Calculated properties

Crystal	Space group	Case	Theory	Defect formation enthalpy at mid-gap EF under the growth conditions most favourable to the defect [eV]
barium scandium oxide Ba3Sc4O9	R-3m, No. 166	I in an interstitial position	the study of a defect (r²SCAN, against HSE06's band edges)	7.40